{"compound": "SiMe3Cl adsorbed on bare monoclinic ZrO2(-111)", "system": "coverage 0.75 per nm², reacted: split into SiC3H9 (on O) and Cl (on Zr), 1 Si-Cl bond opened", "method": "r²SCAN+rVV10", "remark": "not checked against measurements; other products may be lower", "reactive adsorption energy from the gas (negative if exothermic) [eV]": -2.46}
{"compound": "polar o-phase (Pca21) Hf0.5Zr0.5O2 (001) film with 6 layers of metal ions and vacuum on both sides", "system": "polar c axis, alternating Hf and Zr planes, 1 HCl adsorbed on each surface per 26 Å² cell, surfaces labeled by the as-cut polarization", "method": "HSE06 on r²SCAN+rVV10 geometries", "remark": "not checked against measurements; the film left that phase as it relaxed, and what it became depends on the search; sensitive to the arrangement of H; the k-mesh can miss a band edge", "ionisation energy EI on the P+ side [eV]": 9.03, "ionization potential of the negatively polarized surface [eV]": 9.03, "depth of the conduction band minimum below the vacuum level of the positive polar face [eV]": 3.99, "E_vac − E_CBM at the negative polar face [eV]": 3.99, "computed Eg (counting any surface states) [eV]": 5.0}
{"compound": "bare Mo(110)", "system": "Cl atom (bonded to 3 Mo of the surface) of the adsorbed product of the step WCl5 → WCl4* + Cl*, coverage 0.89 per nm²", "method": "PBEsol ΔSCF on r²SCAN+rVV10 geometries", "remark": "not checked against measurements; the product may have lower forms", "Cl 2p3/2 XPS chemical shift referenced to Cl bonded to H in the free HCl molecule after addition of the adsorbate-free surface's work function [eV]": -3.28}
{"compound": "Ni(CH2CHCH2) adsorbed on Si-terminated NiSi2(111)", "method": "r²SCAN+rVV10//rev-vdW-DF2", "remark": "the same calculation in rev-vdW-DF2 missed its lab check", "energy of formation from Ni(s), CH4(g) and H2(g) [eV]": 1.83}